We ran DFT (r2SCAN) on a (10-10)-oriented rhombohedral LaAlH₆ surface [No. 166] and found that its surface energy is 0.62 J/m². When the (10-1) surface of Hf2GaSi [P21/m] is calculated with DFT (r2SCAN), the work function φ is 4.71 eV. When cubic Ni₂GeO₄ [No. 227] is calculated with r²SCAN+U, the shear modulus μ is 91 GPa and the elastic modulus is 239 GPa. When orthorhombic Nb₆W₅Rh [No. 71] is calculated with DFT (r2SCAN), the V/N is 16.7 Å^3/atom. We ran DFT (PBEsol) on the (310) surface of β-Ti3Au [Pm-3n] and found that its surface energy is 2.37 J/m². We ran hybrid DFT (HSE06) on orthorhombic AlGeS [No. 63] and found that its calculated direct band gap is 0.90 eV. When tetragonal LuCuSb₂ [No. 129] is calculated with rev-vdW-DF2, the V/N is 21.8 Å^3/atom. When a (0001)-oriented trigonal Ho₂GeCl₂ surface [No. 164] is calculated with r²SCAN+rVV10 (remark: 4f levels left out), the ionisation energy is 4.38 eV. When hexagonal Lu₂Fe₂Cl [No. 194] is calculated with DFT (r2SCAN) (remark: the magnetic order is undecided), the largest atomic magnetic moment is 1.45 μ_B, the net magnetization is 0.24 T, the abs(P(E_F)) is 18 % and the energy change from FM to the most stable non-FM ordering is 1 meV per magnetic atom. We ran r²SCAN+U on orthorhombic BaFeF₄ [No. 36] and found that its largest atomic magnetic moment is 3.42 μ_B, its net magnetization is 0.00 T and its energy change from FM to the most stable non-FM ordering is -19 meV per magnetic atom. In experiments on it, the ordered moment is 4.1 μB (for Fe, 4.2 K). We ran r²SCAN, harmonic on ilmenite-type NaNbO3 [R-3] and found that its frequency of the lowest-lying optic mode at the Brillouin-zone centre (r²SCAN, imaginary taken as negative) is 166 1/cm, its r2SCAN frequency of the highest-lying Γ phonon before the LO-TO correction is 795 1/cm, its r2SCAN minimum phonon frequency ω_min over cell-doubling modes (< 0 if imaginary) is 64 1/cm, its frequency of the most unstable phonon mode from r2SCAN (negative, or 0 if all modes are stable) is 0 1/cm, its maximum phonon wavenumber at the r2SCAN level is 813 1/cm and its mean vibrational frequency from the r²SCAN functional is 356 1/cm. We ran DFT (r2SCAN) on a (101)-oriented orthorhombic PmCu surface [No. 63] and found that its work function φ is 3.11 eV. When a (110)-oriented orthorhombic FeAlTiO₅ surface [No. 36] is calculated with DFT (r2SCAN), the surface energy is 1.00 J/m². We ran r²SCAN+rVV10 on triclinic V₉Te₈ [No. 1] and found that its largest atomic magnetic moment is 2.15 μ_B, its net magnetization is 0.00 T and its abs(P(E_F)) is 0.00 %. When orthorhombic SiNCl [No. 29] is calculated with DFT (r2SCAN), the net magnetization is 0.00 μB/atom. We ran PBEsol+DMFT at 600 K, paramagnetic on orthorhombic Al₂VO₅ [No. 63] and found that its largest DMFT instantaneous local moment m_inst along the spin quantisation axis is 1.54 μ_B, its maximum single-axis long-lived local moment of the paramagnetic phase from DMFT is 0.99 μ_B and its paramagnetic DFT+DMFT gap is 0.45 eV. When a (0001)-oriented rhombohedral Bi₂CoFeO₆ surface [No. 146] is calculated with DFT (r2SCAN), the surface energy is 1.11 J/m². When orthorhombic CaMg₃O₄ [No. 65] is calculated with AFQMC on cohesion (with the RPA's size correction), the E_coh (AFQMC) is 5.18 eV/atom and the fraction of the cohesive energy due to electron correlation is 32 %. When tetragonal TaVO₄ [No. 109] is calculated with hybrid DFT (HSE06), the calculated direct band gap is 2.81 eV. When monoclinic Ca₂PdSi [No. 11] is calculated with revTPSS, the ρ is 3.68 g/cm3 and the total density of states (TDOS) at E_F is 0.49 per eV per atom. When a (121)-oriented orthorhombic ScTcGa surface [No. 74] is calculated with DFT (r2SCAN), the work function φ is 3.91 eV. When Ca3Pd4P4 [Pmmm] is calculated with DFT (r2SCAN), the net magnetization is 0.00 μB/atom. When rhombohedral Y₂FeAl₃ [No. 166] is calculated with DFT (r2SCAN), the ρ is 4.48 g/cm3, the E_hull (compound itself excluded from the hull) is 23 meV/atom, the atomisation energy per atom is 4.38 eV/atom and the total density of states (TDOS) at E_F is 0.65 per eV per atom. We ran DFT (r2SCAN) on zircon-type ScPO₄ [No. 141] and found that its net magnetization is 0.00 μB/atom.